First-principles data

Formula, System, Functional, Remark, "Segregation energy E_seg, referenced to the lowest-energy site in bulk Ru (negative means segregation is favorable) [eV]"
O atom in an interstitial site of the asymmetric 77° (9 -5 -4 -3)/(-3 8 -5 -7) GB in hcp Ru, "site ranked 1 of 116 from the most stable by a learned potential, 1.09 solute atoms per nm²", RPBE, not checked against measurements, -2.14